Simulation summary

DFT-r2SCAN run on NdCuO3 in C2/m finished: heat of formation = -2.23 eV/atom
r2SCAN+rVV10 run on Mg₃Sb₂As₂O₆F₆ in Fmm2 finished: heat of formation = -2.52 eV/atom
DFT-r2SCAN run on Ti₄₇BeGe₄₈ in Pm finished: heat of formation = -0.60 eV/atom
DFT-r2SCAN run on Ti₈O₁₅ in C2/m finished: heat of formation = -3.20 eV/atom; vs expt.: Ti8O15 (P-1): formation enthalpy = -7105 kJ/mol (298 K)
LAK run on Ba₂V₂O₇ (barium pyrovanadate) in C2/c finished: heat of formation = -3.09 eV/atom
r2SCAN+D4 run on Ti₄Sb₇Se₁₇ in P1 finished: heat of formation = -0.66 eV/atom
r2SCAN+rVV10 run on KBa₇Fe₃GeS₁₆ in Pm finished: heat of formation = -1.54 eV/atom
DFT-r2SCAN run on ZnHfN₂ in R32 finished: heat of formation = -0.98 eV/atom